bare (1̄11) surface of monoclinic HfO₂, C atom (bonded to H and 2 C; one of 4 alike) of intact adsorbed benzotriazole, coverage 0.76 per nm² / r2SCAN+rVV10 (remark: at best metastable, as a reacted form is lower) / length of the C–H bond 1.08 Å / smallest bonded C–C distance 1.38 Å / max. C-C bond distance 1.40 Å / vertical distance above the highest heavy atom of the adsorbate-free surface 2.1 Å
bare C54-TiSi2(001), C atom (bonded to 3 H and C; one of 6 alike) of intact adsorbed SiH2(NHtBu)2, coverage 0.64 per nm² / r2SCAN+rVV10 (remark: the thin slab distorts; the surface is metastable, as it has a lower form; at best metastable, as a reacted form is lower) / length of the C–H bond 1.09 Å / carbon–carbon bond length 1.52 Å / vertical distance above the highest heavy atom of the adsorbate-free surface 3.5 Å